- tetragonal Sr2HfTiO6 (P4/mbm): SevenNet-l3i5 (machine-learned potential) formation energy per atom -3.26 eV atom⁻¹
- orthorhombic PbH4 (Cmcm): PBEsol formation energy per atom 0.15 eV atom⁻¹
- orthorhombic TaNbN2 (Imm2): PBE formation energy per atom -1.17 eV atom⁻¹
- SrPbHf2O6 (P4/mmm): LDA (remark: doubtful: it includes the strain energy of another functional's geometry) formation energy per atom -3.23 eV atom⁻¹